## LuScCr$_{4}$Si$_{4}$ in P4/mmm, no. 123
PBEsol results
magnetic moment: 0.00 μ_B/atom

## Bi2ZrSnS6 in R-3m
r2SCAN+rVV10 results
theoretical density: 5.76 g/cm³
formation energy ΔE$_{cp}$ relative to the most competing phases: 177 meV per atom
cohesive energy of the solid: 4.00 eV per atom
electronic DOS g(E$_{F}$): 0.41 per eV per atom

## Sr$_{3}$Ti$_{2}$ReO$_{9}$ in P$\bar{3}$m1, no. 164, transition: Néel
HSE06 fit to orders results
θ$_{CW}$ (HSE06, fit to magnetic configurations): -584 K

## Ge$_{2}$B$_{2}$O$_{7}$ in C2, no. 5
r2SCAN results
theoretical density: 3.57 g/cm³
formation energy ΔE$_{cp}$ relative to the most competing phases: 36 meV per atom
cohesive energy of the solid: 5.75 eV per atom

## AgHf$_{2}$Se$_{4}$ in C2/c, no. 15
r2SCAN+rVV10 results
E$_{f}$: -1.29 eV per atom

## Ba2CrN3 in P-1
r2SCAN results
E$_{f}$: -1.04 eV per atom

## Mn3Si6O16 in P-1
r2SCAN+U+rVV10 results
theoretical density: 3.14 g/cm³

## Cd$_{3}$ZnSe$_{4}$ in P$\bar{4}$3m, no. 215
the RPA on formation and cohesion (on r2SCAN's orbitals) results
cohesive energy in the random-phase approximation: 2.47 eV per atom
E$_{f}$ (RPA): -0.77 eV per atom

## LuCuO$_{3}$ in Pna2$_{1}$, no. 33
r2SCAN+U results
shear modulus: 71 GPa
Young modulus: 187 GPa

## CoSi$_{2}$Bi in Pmmn, no. 59
r2SCAN+rVV10 results
magnetic moment: 0.00 μ_B/atom

## HgNiSe$_{2}$ in I2$_{1}$2$_{1}$2$_{1}$, no. 24
r2SCAN+rVV10 results
theoretical density: 7.37 g/cm³
formation energy ΔE$_{cp}$ relative to the most competing phases: 131 meV per atom
cohesive energy of the solid: 2.96 eV per atom
electronic DOS g(E$_{F}$): 0.09 per eV per atom

## LaCuZrN$_{2}$ in P2$_{1}$/m, no. 11
r2SCAN results
mean atomic volume: 14.4 Å^3/atom

## Li$_{2}$CrNbO$_{4}$ in P6$_{3}$/mmc, no. 194
r2SCAN results
theoretical density: 5.08 g/cm³
formation energy ΔE$_{cp}$ relative to the most competing phases: 0 meV per atom
cohesive energy of the solid: 5.57 eV per atom

## FeCoSi in P$\bar{6}$2m, no. 189
r2SCAN results
mean atomic volume: 11.4 Å^3/atom

## CuZn$_{3}$Fe$_{8}$O$_{16}$ in P$\bar{4}$m2, no. 115
r2SCAN+U results
theoretical density: 5.31 g/cm³
formation energy ΔE$_{cp}$ relative to the most competing phases: 28 meV per atom

## CsTlO$_{2}$ in Fdd2, no. 43
r2SCAN results
magnetic moment: 0.00 μ_B/atom

## CrBe$_{4}$H$_{4}$ in I4/mmm, no. 139, (110) face, NSP calculation
PBEsol results
surface energy σ: 1.84 J/m2

## BaZr$_{2}$P$_{2}$ in I4/mmm, no. 139
the learned potential PET-MAD, at its own relaxed structure and not DFT's results
MLIP-relaxed volume: 25.19 Å^3/atom
formation energy from a machine learning potential at its own optimized geometries: -1.204 eV per atom
MLIP energy above competing phases (MLIP-relaxed structures): 152 meV per atom

## K$_{3}$Ag$_{3}$As$_{2}$ in R$\bar{3}$m, no. 166
HSE06 with spin-orbit coupling results
offset of the lowest direct bandgap above the fundamental bandgap (HSE06 hybrid functional with spin–orbit interaction): 0.00 eV
HSE06 band gap reduction due to spin-orbit coupling: 0.07 eV

## Mo3CrFe6Ge2 in P3m1
r2SCAN results
magnetic moment: 1.34 μ_B/atom

## YZrMn$_{2}$C$_{2}$ in P$\bar{4}$m2, no. 115
r2SCAN+rVV10 results
magnetic moment: 0.00 μ_B/atom

## RhPdAs in P4/nmm
the relaxation of a second structure type (r2SCAN) results
DFT bandgap difference (half-Heusler minus original structure): 0.00 eV
volumetric change ΔV/V on adopting the C1_b (half-Heusler) structure: 3.1 %

## T′-phase Nd$_{2}$CuO$_{4}$
r2SCAN+U results
remark: 4f moments left out
magnetic moment: 0.00 μ_B/atom

## InTaO in P4/nmm, no. 129
r2SCAN results
mean atomic volume: 15.5 Å^3/atom